Calculated properties

At the r²SCAN shifted to the HSE06 gap+SOC level, Rb₂YScTe₄ (space group P2/m) shows a refractive index at 589 nm (perpendicular to the ab plane) of 2.69, a refractive index at 589 nm (along b) of 3.18 and a refractive index at 589 nm (along a) of 3.25.
At the r2SCAN level, Mn₃Al₅ (space group Cmmm) shows a plasma frequency of 3.11 eV, a rms Fermi velocity of 3.76 ×10⁵ m/s, a resistivity times mean free path of 20.9 ×10⁻¹⁶ Ω m², a lowest plasma frequency of 2.90 eV, a highest plasma frequency of 3.41 eV and a resistivity times mean free path along best axis of 18.0 ×10⁻¹⁶ Ω m².
According to r2SCAN, GdMnB₄ (space group Pbam) has an electrons per atom (filled shells, Gd 5d) of 2.2, a band centre from the Fermi level (filled shells, Gd 5d) of -4.09 eV, an electrons per atom (filled shells, Gd 4f) of 7.1, a band centre from the Fermi level (filled shells, Gd 4f) of -4.31 eV, an electrons per atom (filled shells, Mn 3d) of 5.6 and a band centre from the Fermi level (filled shells, Mn 3d) of -2.61 eV.
At the r2SCAN level, YVSi (space group P4/nmm) shows a mean Bader charge (Y) of 1.45 e, a mean Bader charge (V) of 0.60 e and a mean Bader charge (Si) of -2.05 e.
At the r2SCAN level, Gd₂O₃ (space group R3̄c) shows a Neel temperature of 10 K, a mean field temperature of 16 K, a Curie Weiss temperature of -24 K, a magnon bandwidth of 1.2 meV, a fastest magnon speed of 0.39 km/s and a slowest magnon speed of 0.33 km/s. Measurements on Gd2O3 (cubic, Ia-3) find a Néel temperature of 1.6 K (approximate). Measurements on Gd2O3 (phase not stated) find a Curie-Weiss temperature of -16.3 K (bulk, Curie-Weiss fit).
At the r²SCAN shifted to the HSE06 gap level, Sr₂YTaO₆ (space group I4/m) shows a refractive index at 589 nm (across c) of 1.99 and a refractive index at 589 nm (along c) of 2.01.
According to r2SCAN, Pd8AuZn2 (space group C2/m) has a nearest neighbours (Pd–Zn) of 2.63 Å and a nearest neighbours (Pd–Au) of 2.73 Å.
According to r2SCAN, Hf4PtGa (space group P4/mcc) has a plasma frequency of 3.17 eV, a rms Fermi velocity of 2.75 ×10⁵ m/s, a resistivity times mean free path of 15.0 ×10⁻¹⁶ Ω m², a lowest plasma frequency of 2.62 eV, a highest plasma frequency of 4.06 eV and a resistivity times mean free path along best axis of 10.0 ×10⁻¹⁶ Ω m².
According to r²SCAN+rVV10, Ba₆AsSe₂I₃ (space group C2/m) has a states at the Fermi level per eV per atom of its element (Ba 5d) of 0.70, a states at the Fermi level per eV per atom of its element (As 4s) of 0.001, a states at the Fermi level per eV per atom of its element (As 4p) of 0.047, a states at the Fermi level per eV per atom of its element (Se 4p) of 0.028 and a states at the Fermi level per eV per atom of its element (I 5p) of 0.032.
At the r2SCAN level, LaCoP (space group I41md) shows a reflectance (450 nm) of 39 %, a reflectance (550 nm) of 42 %, a reflectance (633 nm) of 47 % and a reflectance (650 nm) of 48 %.
At the r2SCAN level, LaPtGe (space group Imm2) shows a mean Bader basin volume (La) of 20.8 Å³, a mean Bader basin volume (Pt) of 25.1 Å³ and a mean Bader basin volume (Ge) of 19.4 Å³.
According to r²SCAN+rVV10, Sr11InSb9 (space group Iba2) has a formation energy of -1.23 eV per atom.
According to r2SCAN, Co₆AlGe (space group P4/mmm) has a plasma frequency of 5.22 eV, a rms Fermi velocity of 4.30 ×10⁵ m/s, a resistivity times mean free path of 9.34 ×10⁻¹⁶ Ω m², a lowest plasma frequency of 5.18 eV, a highest plasma frequency of 5.23 eV and a resistivity times mean free path along best axis of 9.07 ×10⁻¹⁶ Ω m².
According to r2SCAN, Hf₅Ga₂Bi (space group I4/mcm) has an electrons per atom (filled shells, Hf 5d) of 3.1, a band centre from the Fermi level (filled shells, Hf 5d) of -1.68 eV, an electrons per atom (filled shells, Ga 4s) of 1.1, a band centre from the Fermi level (filled shells, Ga 4s) of -6.73 eV, an electrons per atom (filled shells, Ga 4p) of 2.5 and a band centre from the Fermi level (filled shells, Ga 4p) of -2.44 eV.
According to r²SCAN+rVV10, Tl₃Pu₂ZrS₆ (space group C2/m) has a sizes of spin moments (with spin-orbit coupling, Pu) of 4.66 μB, a sizes of spin moments (with spin-orbit coupling, Zr) of 0.20 μB and a net spin moment (with spin-orbit coupling) of 10.64 μB per formula unit.
At the r2SCAN level, AcRhPO (space group P4/nmm) shows a spin polarisation of current of 30 %.
According to r2SCAN, Fe₃Ni₆Ga (space group P2₁/m) has a mean Bader basin volume (Fe) of 10.6 Å³, a mean Bader basin volume (Ni) of 11.5 Å³ and a mean Bader basin volume (Ga) of 11.5 Å³.
According to r2SCAN, Ba3ScSn2O9 (space group P-3m1) has a nearest neighbours (Sn–O) of 2.05 Å, a nearest neighbours (Sc–O) of 2.10 Å and a nearest neighbours (Ba–O) of 2.93 Å.
According to r²SCAN shifted to the HSE06 gap, TlCdAlF₆ (space group Imma) has a refractive index at long wavelengths of 1.59, an electronic permittivity of 2.53, a refractive index at 589 nm of 1.61, a birefringence at long wavelengths of 0.008, a birefringence at 589 nm of 0.009 and a Abbe number of 47.
According to r2SCAN, LaPd₄Ga₆ (space group P6̄m2) has a permittivity at 633 nm (ε1) of -12 and a permittivity at 633 nm (ε2) of 16.
At the r²SCAN+rVV10 level, TaWTe₄ (space group Cm) shows an elastic constant (C44) of 43.7 GPa, an elastic constant (C55) of 18.3 GPa, an elastic constant (C66) of 33.6 GPa, an elastic constant (C15) of -1.2 GPa, an elastic constant (C25) of -2.1 GPa and an elastic constant (C35) of -38.6 GPa.
At the r²SCAN+SOC level, Fe₄Co₂GeSi (space group P4̄m2) shows an orbital moments (spins along c, Co) of 0.038 μB and an orbital moments (spins along a, Co) of 0.039 μB.
According to r2SCAN, AuSb (space group Cm) has a unscreened plasma energy of free electrons of 6.52 eV, a least unscreened plasma energy over polarisations of 5.51 eV, a lowest plasmon of 10.39 eV, a plasmonic quality −ε1/ε2 at 633 nm of 1.3, a sunlight absorbed by an opaque piece of 17 % and a daylight through a 10 nm film of 13 %.
According to r2SCAN, Sc5Pt4Au (space group P4/mmm) has a plasma frequency of 6.13 eV, a rms Fermi velocity of 6.79 ×10⁵ m/s, a resistivity times mean free path of 9.27 ×10⁻¹⁶ Ω m², a lowest plasma frequency of 4.76 eV, a highest plasma frequency of 6.71 eV and a resistivity times mean free path along best axis of 8.05 ×10⁻¹⁶ Ω m².